{"formula": "LaYRhAl4Si2", "sg": "I4mm, #107", "xc": "r2SCAN meta-GGA", "K_0 [GPa]": 94}
{"formula": "BaNi4O8", "sg": "P-3m1, #164", "xc": "r2SCAN+U", "K_0 [GPa]": 94}
{"formula": "ordered Hf0.5Ti0.5B2", "sg": "P6/mmm, #191", "xc": "r2SCAN meta-GGA", "K_0 [GPa]": 257}
{"formula": "Mo2Fe2SiAs", "sg": "Pmc2_1, #26", "xc": "r2SCAN meta-GGA", "K_0 [GPa]": 179}
{"formula": "SrFe4C3", "sg": "P4/mmm, #123", "xc": "GGA-PBEsol", "K_0 [GPa]": 167}
{"formula": "alpha-LiAlO2", "sg": "R-3m, #166", "xc": "r2SCAN meta-GGA", "K_0 [GPa]": 156}
{"formula": "Mn2Hf3MoN3", "sg": "P4/nmm, #129", "xc": "r2SCAN meta-GGA", "K_0 [GPa]": 206}
{"formula": "Cs2KZrSF5", "sg": "I4mm", "xc": "r2SCAN meta-GGA", "K_0 [GPa]": 23}